tungsten aluminum oxide (WAlO$_4$) (space group Cmmm), uniaxial strain ∥ [001]: -1.5% by DFT-HSE06 (remark: without LO-TO splitting) => highest-frequency Γ mode without LO–TO splitting 908 cm-1
PdPtF6 (space group R-3), -1% uniaxial strain along [0001] by PBEsol+DMFT => computed bandgap energy 2.2 eV
strontium ruthenium oxide (SrRu$_2$O$_6$) (space group P$\bar{3}$1m) by rVV10 => mean atomic volume 14 Å^3/atom
In3GaAs4 (space group Amm2) by r2SCAN+D3(BJ)-ATM => ΔH$_f$ -0.4 eV per atom